{"formula": "AlN", "case": "defect pair of C on the N site and Mg on the Al site, charge 0, spin 1, about Cs symmetry, nucleus: Al with 3 N at 1.86 to 1.90 Å and 1 C at 1.95 Å, 1.95 Å from the atom with the most spin", "xc": "DD-PBE0 on HSE06 geometries", "remark": "the ground state is unsure; the isotropic part lacks core polarization", "²⁷Al Fermi contact coupling A_iso [MHz]": -23.8, "²⁷Al dipolar hyperfine coupling b (A_∥ = a_iso + 2b) [MHz]": 0.91}